DFT results

An O atom (bonded to 1 In, 1 Ga and 2 Zn; 2.84 Å from the defect) at an O vacancy holding one H (charge +1; as H on metal; the missing O was bonded to 3 In and 1 Zn; nearest metals In at 2.1 Å, In at 2.1 Å, In at 2.5 Å, Zn at 2.7 Å and Ga at 3.1 Å) in amorphous InGaZnO4 cooled from the melt at 3 K/ps was studied in LAK on r2SCAN geometries (remark: such values missed their lab check; a learned potential made the glass; the sign means little, as η is near 1), where its ¹⁷O C_Q equals 2.35 MHz.
Within LAK on r2SCAN geometries, an In atom (bonded to 6 O; 2.67 Å from the defect) at interstitial H (charge -1; as a hydroxyl; nearest metals Zn at 2.5 Å, Ga at 2.5 Å, In at 2.7 Å, In at 2.8 Å and Ga at 3.0 Å) in amorphous InGaZnO_x (In/Ga/Zn molar ratio 3/2/1) (remark: such values missed their lab check, which had only other elements; a learned potential made the glass; metals trap two of the electrons, and in HSE06 such forms are almost never as stable as charge +1) is found to have a ¹¹⁵In C_Q of 131 MHz.
W-substitutional Ir in freestanding ML 2H-WSe2 was studied in hybrid DFT (HSE06) (remark: a hybrid suits the metal reservoir poorly; a lower bound, as the guest's own compounds aren't counted; not checked against measurements), where its ΔEf, neutral charge state, W-rich, Ir supplied by fcc Ir equals 3.16 eV and its ΔEf, neutral charge state, Se-rich, Ir supplied by fcc Ir equals 1.22 eV.
A surface Si atom (bonded to 3 O, and to C of the adsorbate; 2.2 Å below the adsorbate-free surface's top heavy atom) beside reacted hexafluorobutadiene (turned into C5H3F6 (with CH3 from the slab, on Si)) on α-cristobalite SiO2(101) surface with 4.9 Si-CH3 groups per nm² (coverage 0.61 × 10¹⁴ cm⁻²) was studied in HSE06 ΔSCF on r2SCAN+rVV10 geometries (remark: its lab check passed, but had no case like this; other products may be lower), where its Si 2p3/2 core ionization energy (relative to the vacuum level of the surface with no adsorbate, calibrated using one experimental peak) equals 107.47 eV and its Si 2p3/2 BE shift from the substrate signal equals 0.01 eV.
the aqueous cleavage of the Zr-O bond of Zr(OH)2F-OZr(OH)3 (a cluster model of ZrO2) by HF (3 further explicit waters, etchant at 1 mol/L, a path on which the metal first binds the new group) was studied in r2SCAN-D4/SMD//B3LYP-D4 (remark: this method missed its lab check; the change with temperature is unreliable; another path, with a much lower barrier, may be taken instead; the metal has fewer neighbors than in many solids, so may react far more easily than its film; the metal may hold too few waters; ωB97M-V's barriers on metals are below measured ones; forms with a further bridge, which can be much lower, were left out), where its log10 of the reaction rate per bond in 1/s from the Eyring equation at 80 °C with 1 M etchant equals 8.1.
Within DFT (r2SCAN), P(Si) in beta-silicon nitride (P63/m) is found to have a phosphorus Bader net charge at a total defect charge of +1 of 3.61 e, a phosphorus Bader net charge at a total defect charge of -1 of 2.06 e and a phosphorus Bader net charge at a total defect charge of -3 of 0.62 e.
MoOF4 adsorbed on a full inhibitor layer of butanethiol (bound by BuSH → C4H9S* + ½ H2; 5.6 per nm²), less one molecule per cell, on pristine (100) surface of TiN (1.78 nm² surface unit cell, gas-phase pressure of 10 Pa) was studied in transition-state theory on rev-vdW-DF2//r2SCAN+rVV10 (remark: not checked against measurements; it binds more strongly between the inhibitors; the adsorbed precursor is ionized, so this holds only at about one per cell; the reference layer relaxed to a lower form; with estimated vibrations), where its log10 of the equilibrium fractional coverage of the molecular (non-dissociated) precursor state at 400 °C, ignoring its reactions equals -8.0.
the 8-formula-unit anatase TiO2 supercell with 1 Zr substituted for Ti ((001) film at -2% biaxial strain, space group P2, the ideal anatase cell's axes a ≤ b) was studied in DFT (PBEsol) (remark: the same calculation in PBEsol on the r2SCAN+rVV10 structure missed its lab check; its symmetry isn't settled), where its optical dielectric constant along the a axis equals 6.49, its bb component of the electronic dielectric tensor equals 6.49 and its ε^∞_cc equals 5.82.